{"formula": "Mg1 Th1", "sg": "P4/nmm, tetragonal", "xc": "r2SCAN, from the optical spectrum", "plasma energy of the free electrons [eV]": 4.13}
{"formula": "L12 FePd3(221) surface", "xc": "r²SCAN", "work function [eV]": 4.65}
{"formula": "F1 Na3 Te1", "sg": "Pm-3m, cubic", "xc": "HSE06", "net moment [μB per atom]": 0.00}
{"formula": "LiTi2S4", "sg": "C2/m", "xc": "r²SCAN", "resistivity at 300 K of a square wire 8 nm wide in r2SCAN, with any correction for spin-orbit coupling [μΩ cm]": 61.5, "Drude lifetime of the electrons at 300 K in r2SCAN, with any correction for spin-orbit coupling [fs]": 7.5, "phonon-limited resistivity at 77 K by Ziman's formula [μΩ cm]": 11.02, "plasma energy in r2SCAN, with any correction for spin-orbit coupling [eV]": 2.94, "rise of the phonon-limited resistivity with temperature at 300 K in r2SCAN, with any correction for spin-orbit coupling [% per K]": 0.373, "ratio of the highest to the lowest resistivity by direction in r2SCAN, with any correction for spin-orbit coupling": 7.80}
{"formula": "X2-Y2SiO5", "sg": "C2/c, monoclinic", "xc": "r²SCAN", "lattice thermal conductivity in its best direction at 300 K by the Boltzmann equation in r2SCAN [W/(m K)]": 3.95, "rise in the lattice thermal conductivity in r2SCAN at 300 K with one isotope of each element [%]": 0.12}
{"formula": "LaRuSi3", "sg": "I4mm", "xc": "PBEsol", "shear modulus [GPa]": 67, "Young's modulus [GPa]": 171}
{"formula": "Ge1 Sb1 Te3", "sg": "P-31m, trigonal", "case": "non-spin-polarized", "xc": "r2SCAN+D4", "density [g/cm³]": 5.77}
{"formula": "Mo7 Nb9", "sg": "P4/mmm, tetragonal", "xc": "r²SCAN", "bulk modulus [GPa]": 217}